Calculations on La2Zn3NiAl2 [P3m1] with PBEsol yield an elastic constant C33 of 77.85 GPa, an elastic constant C44 of 35.30 GPa, a Poisson's ratio (Hill average) of 0.307, a longitudinal speed of sound in a polycrystal of 4.391 km/s, a transverse speed of sound in a polycrystal of 2.317 km/s and an elastic Debye temperature of 283.9 K.